compound; case; theory; remark; result
B-transfer step from adsorbed BOH to the Mo(110) surface, BOH* → OH* + B*; -; RPBE//rev-vdW-DF2; -; activation energy (E_a) relative to the adsorbed reactant state 1.63 eV
gaseous BF2(NH3); name: amminedifluoroboron; binary-encounter-Bethe (BEB) theory on Hartree-Fock orbitals with an ωB97M-V threshold; not checked against measurements; "total electron impact ionisation cross-section at 50 eV 5.60 Å²; total electron impact ionisation cross-section at 70 eV 6.35 Å²; total electron impact ionisation cross-section at 100 eV 6.57 Å²; total electron impact ionisation cross-section at 200 eV 5.73 Å²; total electron impact ionisation cross-section at 500 eV 3.64 Å²; total electron impact ionisation cross-section at 1000 eV 2.28 Å²"